{"formula": "Zn at the Σ19 (116)[1-10] symmetric tilt grain boundary in bcc Mo", "case": "substituting for Mo 0.9 Å from the boundary plane, one solute atom per 0.61 nm²", "xc": "r2SCAN", "remark": "this method missed its lab check", "impurity segregation energy with respect to the substitutional position in bulk Mo (negative = attractive) [eV]": -0.87}